First-principles data

## 4H-SiC in P6_3mc, defect pair of vanadium at the Si position and interstitial H, 4H polytype, charge +2, on the Si site with 4 C at 1.88 to 1.89 Å
r²SCAN results
remark: such values missed their lab check
initial-state C 1s binding-energy shift from the perfect crystal (mean over 3 atoms 2.0 Å from the defect's centre): 1.33 eV
initial-state C 1s binding-energy shift from the perfect crystal (one atom 2.1 Å from the defect's centre): 0.88 eV
initial-state C 1s binding-energy shift from the perfect crystal (one atom 3.0 Å from the defect's centre): 2.40 eV
initial-state C 1s binding-energy shift from the perfect crystal (mean over 3 atoms 3.6 Å from the defect's centre): 0.65 eV